Q: What does rev-vdW-DF2 give for the band of the O-H stretch of OH bonded to Si and Zr (one mode per cell) at the reacting site before the step Zr-O-H* + HfCl4 → Zr-O-HfCl3* + HCl (earlier: ZrCl4 binds at O-H and loses Cl as HCl, then H2O replaces the grafted group's Cl with OH, releasing HCl (three times)) on α-cristobalite SiO2(101) with 4.9 single silanols per nm² (1.6 nm² cell) (remark: not checked against measurements)?
A: The infrared intensity per cell for polarization perpendicular to the surface is 13 km/mol.